Q: What does r²SCAN+rVV10 give for a Cl atom (in Cl3Ti; bonded to Ti; Cl-Ti 2.27 Å) of the adsorbed product of the step TiCl4 → TiCl3* + Cl* on bare MgO(100) (coverage 0.71 per nm²) (remark: the product may have lower forms)?
A: The z coordinate relative to the highest non-hydrogen atom of the slab without adsorbate is 2.8 Å.

Task: estimate the optB86b-vdW on r²SCAN geometries result for vacancy-assisted gallium migration in Ti<sub>2</sub>AlN (P6<sub>3</sub>/mmc) (on the Al sublattice, in a pair with one Al vacancy) (remark: the same calculation in r2SCAN missed its lab check; diffusion in real samples may be far faster).
Answer: activation energy of diffusion with equilibrium vacancies, referenced to bulk Al 3.79 eV

Task: estimate the PBEsol ΔSCF on r²SCAN+rVV10 geometries result for a surface Ti atom (bonded to 5 O, and to F of the adsorbate; 1.6 Å below the adsorbate-free surface's top heavy atom) beside reacted HF (split into F (on Ti) and H (on O)) on OH-terminated anatase TiO<sub>2</sub>(001) (4.7 terminal OH nm⁻²) (adsorbate coverage of 0.78 per nm²) (remark: its lab check passed, but had no case like this; the real surface's full reconstruction is left out; other products may be lower; less sure for a transition metal in a compound).
Answer: XPS chemical shift of Ti 2p3/2 from the substrate component 0.25 eV

Task: estimate the ωB97M-V//ωB97X-D3(BJ) result for the gas-phase silylation Ir(Me-amd)(CO)2 + Si2H6 → Ir(SiH3)(CO)2 + SiH3N(C(CH3)(NCH3))(CH3) (Me-amd: N,N'-dimethylacetamidinate) (remark: not checked against measurements).
Answer: 298 K reaction enthalpy 59.9 kJ mol⁻¹, Δ<sub>r</sub>G(100 °C, 1 bar) 51.9 kJ mol⁻¹, Δ<sub>r</sub>G(200 °C, 1 bar) 49.3 kJ mol⁻¹, Δ<sub>r</sub>G(300 °C, 1 bar) 46.8 kJ mol⁻¹ and Δ<sub>r</sub>G(400 °C, 1 bar) 44.2 kJ mol⁻¹

Q: What does HSE06 hybrid DFT give for the carbon–yttrium complex (C<sub>O</sub>–Y<sub>Zr</sub>) in ordered Hf<sub>0.5</sub>Zr<sub>0.5</sub>O<sub>2</sub> (Pc) (polar orthorhombic phase, Hf and Zr in alternate (001) planes, charge 0, spin 1/2, on the O site with 2 Hf and 1 Zr at a mean 2.11 Å, about C1 symmetry, nucleus: O with 2 Zr at 2.03 to 2.11 Å and 1 Hf at 2.24 Å, 2.75 Å from the atom with the most spin) (remark: this charge is never the stable one)?
A: The ¹⁷O Fermi contact term is -9.29 MHz, the ¹⁷O dipolar hyperfine coupling T (A∥ = a<sub>iso</sub> + 2T) is -3.38 MHz, the ¹⁷O quadrupolar coupling constant C<sub>Q</sub> is 1.45 MHz, the asymmetry parameter η is 0.62, the local spin population from Voronoi analysis is 0.024 electrons and the l = 0 projected spin population in the atom's PAW sphere is 0.001 electrons.

Q: What does LAK with a full core hole on r²SCAN geometries give for an O atom (neighbours Zn at 1.89 Å (which has 4 O), Zn at 1.91 Å (4 O), Zn at 1.92 Å (4 O)) in amorphous ternary oxide containing gallium and zinc in a mole ratio of 1 to 5 (pristine, quenched model 6, 1 eV broadening, energies calibrated against the measured ZnO peak) (remark: not checked against measurements; a learned potential made the glass)?
A: The maximum cross-section σ<sub>max</sub> of the 1st of 2 O K-edge absorption peaks is 0.96 Mb and the absolute height of the 2nd of 2 peaks in the oxygen K-edge absorption spectrum is 0.51 Mb.

Q: What does HSE06+D3(BJ) give for sulfur on the oxygen site near the a-HfO<sub>2</sub>/1L-MoS<sub>2</sub> interface (interface 2, depth 0.9 Å into a-HfO<sub>2</sub>, 3 hafnium neighbors) (remark: one site in one model)?
A: The net spin moment, q = 0 is 0.00 Bohr magnetons, the nearest-neighbour distance of the S atom (S–Hf), q = 0 is 2.476 Å and the IAO partial charge on S (charge state 0) is -0.58 e.

Task: estimate the HSE06 on r²SCAN geometries result for an extra La atom in porous organosilicate glass (SiCOH) with two methyl groups to three Si (charge +2, Fermi level at mid-gap, mean over cells' lowest sites) (remark: not checked against measurements; the glass is a bond-switching model).
Answer: solution energy referenced to the isolated La atom -3.61 eV

Q: What does r2SCAN meta-GGA give for an O atom (bonded to 3 In and 1 Zn; 2.68 Å from the defect) at interstitial H (charge -1; as H on metal; nearest metals In at 1.8 Å, Ga at 1.9 Å, Zn at 2.5 Å, Zn at 3.2 Å and In at 3.3 Å) in amorphous phase of In-Ga-Zn-O with 2:1:3 cation stoichiometry (remark: such values missed their lab check; a learned potential made the glass; usually not the lowest form at this charge; includes a lasting rearrangement of the glass; the sign means little, as η is near 1)?
A: The ¹⁷O quadrupolar coupling constant C_Q is -3.01 MHz and the electric field gradient asymmetry parameter is 0.98.

Task: estimate the r2SCAN meta-GGA result for the chlorine interstitial (Cl<sub>i</sub>) in Au (Fm-3m) (a further low-energy defect structure, 6 Au adjacent to the Cl atom, which lies 2.06 Å from the closest ideal Au site) (remark: rough, from a coarse k-mesh).
Answer: defect relaxation volume 33.3 Å^3

Q: What does r2SCAN meta-GGA give for Fe on Ga's site at the Ga core of the 30° Shockley partial in GaSb (F-43m) (Burgers vector 1/6⟨112⟩, line along ⟨110⟩, glide plane (111), core structure: glide set, with its core atoms paired along the line, one defect per 17.3 Å of line) (remark: not checked against measurements)?
A: The equilibrium charge state q at the dislocation core for E<sub>F</sub> = E<sub>VBM</sub> + E<sub>g</sub>/2 is -1 e, the most stable charge state in the bulk with the Fermi level at mid-gap is -1 e and the ε(0/-1) − E<sub>VBM</sub> in the bulk is 0.12 eV.

Task: estimate the transition-state theory on ωB97M-V//r²SCAN+rVV10 with a CCSD(T) cluster correction result for the reaction C2H4(g) → C2H4* (addition to dangling bonds; one C atom bonds to the bare site) at a bare C atom on (110) surface of diamond covered with hydrogen except at the reaction site (H on an adjacent C, 1.07 nm² surface cell) (remark: r2SCAN+rVV10 missed its lab check on barriers).
Answer: log10 of the reaction rate per free site in s⁻¹ from the gas at 1 Torr and 700 °C -0.5, log10 of the reaction rate per free site in s⁻¹ from the gas at 1 Torr and 900 °C 0.0 and log10 of the reaction rate per free site in s⁻¹ from the gas at 1 Torr and 1100 °C 0.4

Q: What does r²SCAN+rVV10//rev-vdW-DF2 give for WOCl<sub>4</sub>* → WOCl<sub>3</sub>* + Cl* on I-precovered, Si-terminated tetragonal WSi<sub>2</sub>(112) (5.6 I/nm²) (cell cross-section 1.24 nm^2) (remark: the same calculation in rev-vdW-DF2 missed its lab check on clean surfaces' barriers; the layer has a lower arrangement that the search missed; the barrier may be too high, as the path starts above the reactants' lowest state; the saddle has no imaginary mode on a rigid slab; the surface itself rearranges; the layer rearranges into a higher form than its reference, and a lower one may exist; may include a further rebuilding of the surface; it binds differently on the clean surface; the clean surface's value is doubtful)?
A: The difference in gas-referenced transition-state energy between the covered and clean surfaces (covered − clean) is 2.02 eV.

Q: What does r²SCAN+rVV10//rev-vdW-DF2 give for gaseous InC7H17O2 in the saturated vapor over solid In2(mmp)2(Me)4 (molecular crystal, sp. gr. P21/c, Z(primitive) = 2) (remark: the same calculation in rev-vdW-DF2 missed its lab check on differences between like compounds; melting and decomposition are ignored)?
A: The vapour-phase mole fraction at the temperature where the vapour pressure reaches 1 Torr is 2.6e-05.

Task: estimate the r2SCAN meta-GGA result for an O atom (bonded to 3 In and 1 Ga at 1.88 to 2.39 Å) in amorphous In-Ga-Zn oxide (In:Ga:Zn = 1:2:1) (defect-free, quenched sample 8) (remark: such values missed their lab check; a learned potential made the glass).
Answer: ¹⁷O quadrupolar coupling constant C_Q -2.30 MHz and electric field gradient asymmetry parameter 0.38

Q: What does r²SCAN on HSE06 geometries give for S on N's site next to a vacancy of B in BN (F-43m) (charge +1, spin 1/2, about Cs symmetry, nucleus: B with 4 N at 1.54 to 1.56 Å, 1.54 Å from the atom with the most spin, mean of 2 alike) (remark: may be spin-contaminated; in a test radical the isotropic part was over 25% off the all-electron value)?
A: The ¹¹B Fermi contact term A<sub>iso</sub> is -20.3 MHz and the dipolar hyperfine coupling T of ¹¹B (A∥ = a<sub>iso</sub> + 2T) is 2.58 MHz.

Task: estimate the DD-r²SCAN result for silver substituting for tin (Ag<sub>Sn</sub>) in tetragonal rutile SnO<sub>2</sub> (μ<sub>tot</sub>(q = -1) = 2 μB, μ<sub>tot</sub>(q = -2) = 1 μB).
Answer: charge-state transition level (2-/-) referenced to the VBM 3.27 eV and charge-state transition level (2-/-) under the CBM 0.72 eV

Task: estimate the r2SCAN meta-GGA result for Al on Ga's site next to Li on Zn's site in InGaZnO4 (P2/m) (with its cations ordered, net spin 1 μB at charge 0 and 0 μB at charge -1) (remark: the pair isn't bound at some charges; depends on the cell's size; from an extrapolated curve; such values missed their lab check).
Answer: relaxation energy in charge state 0, from the equilibrium geometry of charge state -1 0.28 eV and Huang-Rhys parameter for charge state 0, from the relaxed geometry of charge state -1 4.7

Task: estimate the ωB97M-V/SMD//B3LYP-D4 result for the first transition state in the aqueous cleavage of the Si-P bond of SiH2(OH)-PH2 (a cluster model of phosphorus-doped silicon) by HF with H3O⁺ (3 further explicit waters, etchant at 1 mol/L, its parts already together, associative path; at this point: Si-F forms and 2 H transfers).
Answer: Si-P Wiberg bond order (bond to the leaving group) 0.94, IAO net charge q(Si) of the central atom 1.00 e, IAO charge on the leaving P -0.17 e and Wiberg bond index of the forming Si–F bond 0.22

Q: What does r2SCAN meta-GGA give for Si (P6<sub>3</sub>/mmc) (hexagonal-diamond structure, in tension along [2-1-10], other stresses relaxed)?
A: The true stress in tension at 15% strain is 18.6 GPa, the true stress in tension at 17.5% strain is 20.3 GPa, the true stress in tension at 20% strain is 21.6 GPa, the true stress in tension at 22.5% strain is 22.1 GPa, the true stress in tension at 25% strain is 22.3 GPa and the true stress in tension at 25.6% strain is 22.2 GPa.

Task: estimate the B3LYP-D4/C-PCM result for the second intermediate in the aqueous cleavage of the Si-O bond of Si(OH)3-OH by HF with H3PO4 (3 further explicit waters, etchant at 1 mol/L, its parts already together, associative path; at this point: adduct).
Answer: r(Si–O_leaving) 1.674 Å and angle between the newly formed bond and the leaving-group bond 93 °

Task: estimate the HSE06 hybrid DFT result for the carbon–sulfur complex (C<sub>O</sub>–S<sub>O</sub>) in beta-Ga<sub>2</sub>O<sub>3</sub> (C2/m) (charge +1, spin 1/2, on the O site with 3 Ga at a mean 1.91 Å and the O site with 3 Ga at a mean 1.91 Å, about C1 symmetry, nucleus: Ga with 3 O at 1.80 to 1.82 Å and 1 S at 2.23 Å, 3.14 Å from the atom with the most spin) (remark: this charge is never the stable one).
Answer: nuclear quadrupole coupling constant (NQCC) of gallium-69 29.7 MHz, asymmetry parameter η 0.43, local spin population from Voronoi analysis 0.009 electrons, l = 0 projected spin population in the atom's PAW sphere 0.002 electrons, p-projected spin magnetization within the atom's PAW sphere 0.004 electrons and d contribution to the site's PAW-sphere spin magnetisation 0.002 electrons

Task: estimate the rev-vdW-DF2 result for the reaction HCHO* → CH2* + O* on Co/Si-terminated CoSi2(110) (remark: not checked against measurements).
Answer: reaction energy at infinite separation of the adsorbed species -1.32 eV

Q: What does r2SCAN meta-GGA give for an O atom (bonded to 1 In and 3 Zn; to 1 In and 4 Zn without the defect; 3.05 Å from the defect) at an O vacancy holding one H (charge +1; as H on metal; the missing O was bonded to 1 In and 3 Zn; nearest metals In at 1.8 Å, Zn at 2.1 Å, Zn at 2.2 Å, Zn at 2.2 Å and In at 3.3 Å) in amorphous In-Zn oxide (In:Zn = 1:3) (remark: such values missed their lab check; a learned potential made the glass)?
A: The ¹⁷O quadrupolar coupling constant C_Q is 2.98 MHz and the electric field gradient asymmetry parameter is 0.19.

Q: What does r²SCAN+rVV10 on r²SCAN geometries give for brittle cleavage parallel to the (111) crystallographic plane of TaC (Fm-3m) (fracture surfaces ending in C and Ta layers respectively, originally 1.29 Å apart) (remark: not checked against measurements; r2SCAN probably overstates the clean faces' magnetism)?
A: The rigid W<sub>sep</sub> (both faces together, unrelaxed) is 10.82 J m⁻² and the rigid-block cohesive strength estimated at the separation of maximum traction in r2SCAN is 72.0 GPa.

Q: What does TASK give for a •N≡Ga3 dangling bond with an added F, near the interface of Al<sub>2</sub>SiO<sub>5</sub> on GaN(0001) (N-face GaN(000-1)/Al<sub>2</sub>SiO<sub>5</sub>, interface no. 2, 1.2 Å on the GaN side) (remark: one site in one model; one charge is only metastable; a lower structure may be missing; the passivant doesn't stay bonded at the defect; the defect moves or rebonds away from this site; its depth differs with its charge; the same calculation in HSE06 missed its lab check)?
A: The E(0/-1) − E<sub>V</sub>, with E<sub>V</sub> of GaN is -0.23 eV.

Task: estimate the r²SCAN with HSE06 band edges result for manganese substituting for aluminum (Mn<sub>Al</sub>) in ordered Sc<sub>0.125</sub>Al<sub>0.875</sub>N (Cm) (ordered alloy, Wyckoff position 2a, coordinated by 4 N at an average distance of 1.91 Å) (remark: this method missed its lab check on levels).
Answer: zero-phonon energy for electron capture at a centre of charge 0 2.85 eV, Franck–Condon relaxation energy on electron trapping by the 0 charge state 0.86 eV, average phonon energy for electron capture in charge state 0 70 meV, S (Huang–Rhys, lower bound) for e⁻ capture at q = 0 12.3, classical barrier for nonradiative electron capture in the 0 charge state 1.16 eV and emission FWHM at 300 K for electron capture in charge state 0 0.62 eV

Q: What does PBEsol with a finer k-mesh on r²SCAN+rVV10 geometries give for an orthorhombic (Pca2_1) Hf<sub>0.5</sub>Zr<sub>0.5</sub>O<sub>2</sub>(001) ferroelectric capacitor with W(110) electrodes at zero bias (monodomain ferroelectric 8 cation layers thick, bcc W strained to be commensurate with it, ordered cation sublattice, sharp interfaces, zero of polarization at cubic fluorite) (remark: the same calculation in r2SCAN+rVV10 missed its lab check; includes any change in the interface's bonding)?
A: The electron barrier with polarization pointing away from the electrode minus that with it pointing toward the electrode is -0.44 eV.

Task: estimate the r²SCAN+rVV10 result for an O atom (in OH; bonded to H, and to 3 Co of the surface) of the adsorbed product of the step H2O → OH* + H* (H2O dissociates at a bond to H) on clean Co(0001) (adsorbate coverage of 1.19 per nm²) (remark: the product may have lower forms).
Answer: d(O–H) 0.96 Å, shortest O–Co bond length to the surface 1.96 Å, O-Co bond length to surface (max) 2.02 Å and z coordinate relative to the highest non-hydrogen atom of the slab without adsorbate 1.4 Å

Task: estimate the rev-vdW-DF2 result for a single Cl atom bound to the Si-terminated tetragonal MoSi<sub>2</sub>(112) slab already carrying 5.6 I adatoms per nm² (cell cross-section 1.24 nm^2) (remark: the surface itself rearranges; the search may have missed a lower arrangement of the layer).
Answer: sum of net atomic Bader charges over the adsorbate -0.74 e, adsorption-induced work function shift Δφ -0.06 eV and largest harmonic frequency of the adsorbed species 314 cm^-1

Task: estimate the r²SCAN + transition-state theory result for interstitial N<sub>2</sub> in a-InGaZnO with In:Ga:Zn = 4:1:1 (averaged over void-adjacent sites) (remark: a learned potential made the glass; not checked against measurements; a lower hop is often missed; one hop doesn't show how mobile it is).
Answer: log10(Γ/s⁻¹) for N<sub>2</sub> site-to-site hopping via the lowest barrier, q = 0, T = 100 °C -13.3, log10(Γ/s⁻¹) for N<sub>2</sub> site-to-site hopping via the lowest barrier, q = 0, T = 250 °C -5.9 and log10(Γ/s⁻¹) for N<sub>2</sub> site-to-site hopping via the lowest barrier, q = 0, T = 400 °C -1.8

Task: estimate the r²SCAN ΔSCF on r²SCAN+rVV10 geometries result for an F atom (in F5W; bonded to W, and to Rh of the surface; one of 2 alike) of the adsorbed product of the step WF6 → WF5* + F* on clean Rh(111) (adsorbate coverage of 1.01 per nm²) (remark: not checked against measurements; the product may have lower forms).
Answer: F 1s binding energy shift relative to F bonded to W in gas-phase WF<sub>6</sub> (work function of the adsorbate-free surface added) -4.22 eV, F 1s BE shift, initial-state part (adsorbate-free surface WF added, reference: F bonded to W in gas-phase WF<sub>6</sub>) -1.34 eV and electronic relaxation part of the work-function-corrected fluorine 1s XPS shift vs. F attached to W in WF<sub>6</sub> vapour (Φ of the adsorbate-free surface added) -2.88 eV